Simulation summary

Experiment gives unstrained GaN (zinc blende, F-43m) an electronic permittivity of 5.35 (single crystal, 300 K). We ran DFT (PBEsol) on β-GaN (on the lattice of AlN) and found that its orientationally averaged electronic relative permittivity εr,∞ is 5.515.
We ran r2SCAN meta-GGA on InGaAl2N4 (indium gallium aluminum nitride) (space group #82) and found that its orientationally averaged electronic relative permittivity εr,∞ is 5.185.